Simulation summary

CsAgO [I4/mmm], relaxed from I4/m by HSE06@PBE -> theoretical band gap E$_g$ 2.9 eV
Rb2S [Pnma] by GGA-PBEsol -> low-frequency dielectric constant 9